Crystal; Space group; Case; Functional; Density ρ [g/cm³]; Cohesive energy [eV atom⁻¹]; experimental value
Sc2O3; Pbcn; no spin; r2SCAN; 4.06; 7.10; "Sc2O3 (Ia-3): cohesive energy 7.07 eV per atom (heats of formation); Sc2O3 (cubic, Ia-3): density 3.864 g/cm³ (298 K)"